Computed values

YIrGe (Pnma) / r²SCAN+SOC / DOS within ~0.4 eV of EF 0.369 states/eV per atom
Sr10Si10O (C2/m), neutral N interstitial defect, 42-atom cell / HSEsol / DOS within ~0.4 eV of EF 0.187 states/eV per atom